RbEuBr3 (space group Pnma) by r2SCAN+rVV10 → formation energy per atom -2.2 eV/atom
lutetium oxyfluoride (space group F-43m) by r2SCAN+rVV10 → formation energy per atom -4.1 eV/atom
Bi2Si2O7 (space group C2) by DFT-r2SCAN → formation energy per atom -2.2 eV/atom
Li4WO5 (space group I4) by DFT-r2SCAN → formation energy per atom -2.4 eV/atom